DFT results

With DD-PBE0 on HSE06 geometries, we obtain for a substitutional germanium impurity at the aluminum site neighboring an aluminum-site vacancy in corundum (Al<sub>2</sub>O<sub>3</sub>) (charge +1, spin 3/2, about C3 symmetry, nucleus: Al with 6 O at 1.85 to 1.97 Å, 4.0 Å from the atom with the most spin, mean of 3 alike) (remark: a state with opposed spins is lower; the ground state is unsure) a quadrupole coupling eQVzz/h of ²⁷Al of 3.03 MHz and a net spin on the atom (in its Voronoi cell) of 0.005 electrons.